[r²SCAN+rVV10] (131) CaAg2Bi2 surface (Cmcm) (remark: perhaps lowered by a distortion): surface energy = 0.71 J/m²
[DFT-r2SCAN] CaAg2Au (I4/mmm), (110) surface: surface energy = 0.81 J/m²
[DFT-r2SCAN] (011) Mg15HgTe8S8 surface (C2): surface energy = 0.46 J/m²
[DFT-r2SCAN] (331) inverse Heusler Fe2CoGa surface: surface energy = 2.12 J/m²
[r²SCAN+rVV10] (20-1) Pb7Sn8MoTe16 surface (Fmm2): surface energy = 0.35 J/m²
[DFT-PBEsol] (112) PbSe2 surface (I4/mcm): surface energy = 0.28 J/m²
[DFT-r2SCAN] LiCu15Zn8Ge8S32 (P-4), (112) surface (remark: may be polar): surface energy = 0.65 J/m²
[DFT-r2SCAN] YIn7Si8O28 (C2), (100) surface: surface energy = 1.08 J/m²
[DFT-r2SCAN] (110) Ag2GaBO4 surface (I-4): surface energy = 0.96 J/m²
[DFT-r2SCAN] (111) Co3Pb5Si surface (C2/m): surface energy = 0.65 J/m²
[r²SCAN+rVV10] YbNiBi (F-43m), (310) surface: surface energy = 1.31 J/m²
[DFT-r2SCAN] (01-15) Hf4CN3 surface (R-3m): surface energy = 1.99 J/m²
[r²SCAN+rVV10] anatase (TiO2), (100) facet: surface energy = 0.91 J/m² [measured: TiO2 (anatase, I41/amd): mean surface energy 0.7 J/m²]
[DFT-r2SCAN] Re2FeGe (I-4m2), (211) surface: surface energy = 1.78 J/m²
[r²SCAN+rVV10] Ag8In7WTe8Se8 (C2), (130) surface (remark: perhaps lowered by a distortion): surface energy = 0.42 J/m²
[DFT-r2SCAN] Al2AsSe (P4/mmm), (211) surface: surface energy = 0.33 J/m²
[DFT-r2SCAN] (0001) Mg2SbN surface (P6_3/mmc): surface energy = 1.04 J/m²
[r²SCAN+rVV10] (012) SnGeSe2 surface (Pmc2_1): surface energy = 0.36 J/m²
[r²SCAN+rVV10] (10-1) RuGa15Bi8P8 surface (C2): surface energy = 0.79 J/m²
[DFT-r2SCAN] (01-1) Ga7Ru(BF4)8 surface (P1): surface energy = 0.10 J/m²
[DFT-r2SCAN] (102) La16VSi11 surface (P-4) (remark: perhaps lowered by a distortion): surface energy = 0.92 J/m²
[DFT-r2SCAN] (110) full-Heusler Rh2FeSn surface (Fm-3m): surface energy = 1.41 J/m²
[DFT-r2SCAN] (10-10) HgAsO3 surface (P-31m): surface energy = 0.62 J/m²
[DFT-r2SCAN] (210) FeB-type LaSi surface: surface energy = 0.89 J/m²